Within SOGGA, AgCuIn2Te4 in I-42m is found to have a C44 of 23.69 GPa, a max. Γ phonon freq. (computed cell) of 179.7 cm-1, a νH of 0.347, a polycrystalline P-wave velocity of 3.429 km s⁻¹, a polycrystalline shear wave velocity of 1.661 km s⁻¹ and a θD from the mean sound velocity of 177.2 K.
Zinc replacing zirconium (Zn_Zr) in scheelite-type ZrGeO4 (1 in 8) was studied in r²SCAN+D3(BJ)-ATM, where its net magnetic moment of the simulation cell (spin only) equals 2 μ_B and its largest atomic spin magnetic moment equals 0.189 μ_B.